DFT results

RbScO₂ in P6₃/mmc, ε_[1-100] = +2%, uniaxial by AM05 -> mean electronic relative permittivity 4.090, long-wavelength refractive index (mean over directions) 2.022
Ca₄BiS₂Br in I4/mmm by DFT (PBEsol) (remark: doubtful) -> mean electronic relative permittivity 7.003, long-wavelength refractive index (mean over directions) 2.646
ordered MgGeP₀.₅As₁.₅ in C2 by DFT (PBEsol) (remark: doubtful) -> mean electronic relative permittivity 11.53, long-wavelength refractive index (mean over directions) 3.396
FrKBr₂ in R-3m by r2SCAN meta-GGA -> mean electronic relative permittivity 2.527, long-wavelength refractive index (mean over directions) 1.590, birefringence (extraordinary less ordinary index) 0.012
Zn3TeS2 in I212121, +3% biaxial strain in the (001) plane by DFT (PBEsol) (remark: doubtful) -> mean electronic relative permittivity 10.25, long-wavelength refractive index (mean over directions) 3.201
ordered Mg₀.₅Cd₀.₅O in R3m, at 2 GPa by DFT-LDA (remark: doubtful) -> mean electronic relative permittivity 4.668, long-wavelength refractive index (mean over directions) 2.161
RbSbO₂ in C2/c by r²SCAN+D3(BJ) -> mean electronic relative permittivity 3.480, long-wavelength refractive index (mean over directions) 1.865
LiICl₂ in P6₃/mmc by r²SCAN+D4 (remark: doubtful) -> mean electronic relative permittivity 3.664, long-wavelength refractive index (mean over directions) 1.914